{"compound": "potassium manganese fluoride (K4MnF6)", "space_group": "R-3c, #167", "method": "r²SCAN+U", "modulus of rigidity [GPa]": 19, "modulus of elasticity in tension [GPa]": 48}
{"compound": "K6CuSi2O8", "space_group": "P-1, #2", "method": "r²SCAN+rVV10", "B_0 [GPa]": 45}
{"compound": "K6Si2OS6", "space_group": "P2_1/c, #14", "method": "r2SCAN", "B_0 [GPa]": 23}
{"compound": "thallium platinum sulfide (TlPt2S3)", "space_group": "P-3m1, #164", "method": "the RPA on a reaction (on r²SCAN's orbitals, with some energies from r²SCAN)", "remark": "with the correction of another form of a product", "reaction energy ΔE for decomposition releasing solid S in the random-phase approximation [eV per S atom]": 0.63}
{"compound": "Ba4Ti3O10", "space_group": "Fmm2", "method": "r²SCAN+rVV10, harmonic", "lowest zone-center optical phonon frequency from r2SCAN (imaginary modes shown as negative) [1/cm]": 64, "highest optical phonon frequency at the Gamma point calculated with r2SCAN without LO/TO splitting [1/cm]": 659, "lowest phonon frequency at cell-doubling wave vectors from r2SCAN (negative values denote imaginary modes) [1/cm]": 28, "largest-magnitude imaginary frequency in the r2SCAN phonon spectrum (shown as negative, 0 if none) [1/cm]": 0, "ω_max (r2SCAN) [1/cm]": 771, "r2SCAN phonon frequency averaged over all modes [1/cm]": 304}
{"compound": "Mn5Fe3 intermetallic", "space_group": "Cmmm, #65", "system": "(1 0 0) face", "method": "r2SCAN", "surface energy σ [J/m2]": 2.13}
{"compound": "Co7NiSi16", "space_group": "Fm-3m", "method": "r2SCAN", "theoretical density [g/cm³]": 5.08, "energy above the lowest-energy combination of other phases [meV atom⁻¹]": -1, "cohesive energy E_c [eV per atom]": 5.10, "DOS at E_F [per eV per atom]": 0.31}
{"compound": "Ti2Ge", "space_group": "P-62m", "system": "(0001) surface", "method": "r2SCAN", "surface energy σ [J/m2]": 2.04}
{"compound": "Rb4OBr2", "space_group": "I4/mmm, #139", "method": "r²SCAN+rVV10", "ΔE_f [eV per atom]": -1.62}
{"compound": "nickel rhodium sulfide (NiRh2S4)", "space_group": "C2/m, #12", "method": "PBEsol+DMFT at 600 K with a fixed double counting, paramagnetic", "paramagnetic DMFT band gap [eV]": 0.0, "correlation-induced mass enhancement calculated with DMFT": 1.94, "DMFT electronic specific heat coefficient per formula unit [mJ/(mol K²)]": 20.8, "largest instantaneous local magnetic moment along one axis from DMFT [μ_B]": 1.20, "largest screened local moment along one axis from paramagnetic DMFT [μ_B]": 0.53}
{"compound": "Bi6NbO12", "space_group": "R-3", "method": "r2SCAN", "net magnetic moment μ [Bohr magnetons per atom]": 0.00}
{"compound": "Ti4TaRe intermetallic", "space_group": "P4/mmm, #123", "method": "r2SCAN", "remark": "with spin-orbit coupling", "energy above the lowest-energy combination of other phases [meV atom⁻¹]": 91}
{"compound": "CuGa3As2Te2", "space_group": "P-4m2, #115", "method": "HSE06+D3", "bulk modulus calculated with the HSE06 hybrid functional [GPa]": 70, "elastic shear modulus μ at the HSE06 level [GPa]": 36, "HSE06 Young's modulus [GPa]": 93, "Debye-averaged speed of sound [km/s]": 2.773, "smallest directional shear modulus [GPa]": 24.6}
{"compound": "copper aluminum tin sulfide (CuAlSnS4)", "space_group": "Imma, #74", "method": "r2SCAN", "modulus of rigidity [GPa]": 45, "modulus of elasticity in tension [GPa]": 114}
{"compound": "zirconium tantalum telluride (ZrTaTe4)", "space_group": "P-3m1, #164", "method": "PBEsol+DMFT at 600 K with a fixed double counting, paramagnetic", "paramagnetic DMFT band gap [eV]": 0.0, "correlation-induced mass enhancement calculated with DMFT": 1.10, "DMFT electronic specific heat coefficient per formula unit [mJ/(mol K²)]": 10.0, "largest instantaneous local magnetic moment along one axis from DMFT [μ_B]": 1.73, "largest screened local moment along one axis from paramagnetic DMFT [μ_B]": 0.20}
{"compound": "K3YSb2O6", "space_group": "P-3m1, #164", "method": "r2SCAN", "net magnetic moment μ [Bohr magnetons per atom]": 0.00}